First-principles data

Calculations on Pd4Bi [Imma, no. 74] with DFT (r2SCAN) yield a free-carrier plasma frequency of 2.63 eV, a Fermi-surface rms average of v_F of 2.20 ×10⁵ m/s, a ρλ of 18.8 ×10⁻¹⁶ Ω m², a smallest principal plasma frequency of 2.44 eV, an ω_p,max of 2.80 eV and a ρλ product along the best axis of 17.2 ×10⁻¹⁶ Ω m². Calculations on Sc6Cu2O [P21/c] with DFT (r2SCAN) yield a second-order elastic constant C11 of 161 GPa, a second-order elastic constant C12 of 57.0 GPa, a second-order elastic constant C13 of 66.8 GPa, a second-order elastic constant C22 of 154 GPa, a second-order elastic constant C23 of 36.7 GPa and a second-order elastic constant C33 of 154 GPa. With r2SCAN+U, we obtain for ZnCrAs2O7 [P21/c] an energy above the convex hull of 123 meV/atom and a ρ of 4.62 g/cc. With DFT (r2SCAN), we obtain for Ba3Zn2Sn3 [Cmcm, no. 63] a free-carrier plasma frequency of 1.82 eV, a Fermi-surface rms average of v_F of 2.86 ×10⁵ m/s, a ρλ of 49.3 ×10⁻¹⁶ Ω m², a smallest principal plasma frequency of 1.09 eV, an ω_p,max of 2.60 eV and a ρλ product along the best axis of 26.8 ×10⁻¹⁶ Ω m². Calculations on SmRh3C [Pm-3m, no. 221] with DFT (r2SCAN) yield an atomic volume of 14.6 Å³/atom. With DFT (r2SCAN), we obtain for ZrFe4Pd [F-43m, no. 216] a heat of formation of -0.16 eV per atom. Calculations on RaV2O5 [Pmmn, no. 59] with r2SCAN+U yield an n-type DOS effective mass of 12 m₀, a N_C (300 K) of 1.1e+21 cm⁻³, an energy distance to the next-lowest conduction band with the same spin orientation of 0.02 eV, a m_h* of 9.6 m₀, a hole DOS effective mass of 15 m₀ and a N_V (300 K) of 1.4e+21 cm⁻³. Calculations on YPd3Au4 [I4/mmm, no. 139] with DFT (r2SCAN) yield a L* (CIELAB colour) of 78, an a* coordinate in CIELAB color space of -1, a b* value of 0.00 and a chroma C* of 1. With r2SCAN+rVV10, we obtain for SbClF8 [P-1] an electron effective mass along an axis tilted 15 degrees from [11−1] of 2.1 m₀, an electron effective mass along an axis tilted 4 degrees from [1−10] of 3.0 m₀ and an electron effective mass along an axis tilted 11 degrees from [111] of 5.1 m₀. With r2SCAN+U, we obtain for GdMoO4 [I4_1/amd, no. 141] an E(VB) − E(VB−1) in the spin channel of the valence-band maximum of 0.22 eV. Calculations on Ta2Nb3 [Fmmm] with DFT (r2SCAN) yield an average Ta Bader charge of -0.04 e and an average Nb Bader charge of 0.03 e. Calculations on SrB2Se6 [Cmc2_1, no. 36] with r2SCAN+rVV10 shifted to the HSE06 gap yield a threshold energy for direct absorption of 1 per micrometer of 3.05 eV, a calculated E_onset − E_g of 0.36 eV, a threshold energy for direct absorption of 10 per micrometer of 3.32 eV, an α at 589 nm (direct transitions only) of 0.00 per μm and a limiting efficiency of a 0.5-micrometre-thick solar cell based on the direct absorption spectrum of 4.1 %. Calculations on GdYZr2Sb2 [I4mm] with r2SCAN+rVV10 yield a free-carrier plasma frequency of 2.82 eV, a Fermi-surface rms average of v_F of 3.54 ×10⁵ m/s, a ρλ of 23.7 ×10⁻¹⁶ Ω m², a smallest principal plasma frequency of 1.36 eV, an ω_p,max of 3.32 eV and a ρλ product along the best axis of 17.3 ×10⁻¹⁶ Ω m². With r2SCAN+U, we obtain for SrCd2CoF8 [P2/m, no. 10] an electric field gradient V_zz at Co of 3.84 ×10²¹ V/m², an EFG asymmetry (Co) of 0.32, an abs(C_Q) for Co of 39.0 MHz and a Co NQR frequency ν_NQR (highest line) of 8.27 MHz. Calculations on C20H18N4O4 [P-1, no. 2] with r2SCAN+rVV10 yield a VB1–VB2 splitting of 0.21 eV. With r2SCAN+rVV10, we obtain for C15H15ClO6 [P2_1, no. 4] a nearest-neighbour C–H distance of 1.08 Å, a nearest-neighbour C–O distance of 1.20 Å, a first-neighbor distance r(C–C) of 1.38 Å and a nearest-neighbour C–Cl distance of 1.74 Å. With r2SCAN+rVV10 shifted to the HSE06 gap, we obtain for Na6TlCl8 [Fm-3m, no. 225] a long-wavelength index of refraction of 2.00, a high-frequency dielectric constant ε_∞ of 3.99, a refractive index at a wavelength of 589 nm of 1.71, a threshold energy for direct absorption of 1 per micrometer of 1.02 eV, a calculated E_onset − E_g of 0.32 eV and a threshold energy for direct absorption of 10 per micrometer of 1.02 eV. Calculations on KLiHfCl6 [P-31c, no. 163] with r2SCAN+rVV10 yield a nearest-neighbour Hf–Cl distance of 2.45 Å, a nearest-neighbour Li–Cl distance of 2.55 Å and a nearest-neighbour K–Cl distance of 3.07 Å. Calculations on Ca4Mg2Ag5 [Ibam, no. 72] with DFT (r2SCAN) yield a Ca-3d N(E_F) per eV per Ca atom of 0.57 and an Ag-4d N(E_F) per eV per Ag atom of 0.028. With r2SCAN+U, we obtain for CsInUBr6 [P-31c, no. 163] an E_VBM − E_VBM(opposite spin) of 0.20 eV and an energy of the other spin channel's band edge above the conduction band minimum of 0.99 eV. Calculations on Pd2Ga2Al [P-3m1, no. 164] with DFT (r2SCAN) yield an atomic volume of 16.0 Å³/atom. With DFT (r2SCAN), we obtain for Sr2Pt4GeSi3 [P-4m2] an abs(C_Q) for Ge of 40.6 MHz and a Ge NQR frequency ν_NQR (highest line) of 6.77 MHz. Calculations on La6IrP2S3 [C2/m, no. 12] with r2SCAN+rVV10 yield an average La Bader charge of 1.63 e, an average Ir Bader charge of -1.84 e, an average P Bader charge of -1.80 e and an average S Bader charge of -1.45 e. With DFT (r2SCAN), we obtain for LaAg3Ga2 [C2/m, no. 12] an ε_1 at 633 nm of -6.7 and an imaginary part of the dielectric function at 633 nm of 14.